DFT results

Within MACE-MPA-0+D3(BJ) (machine-learned potential), NiBe$_3$Mg$_3$O$_8$ in #12 (remark: doubtful: the cell and its end members may not have kept one structure) is found to have a ΔH$_{mix}$ relative to Mg$_6$NiO$_8$ (Fm$\bar{3}$m) and Be$_6$NiO$_8$ (Fm$\bar{3}$m) of 109.3 meV per atom.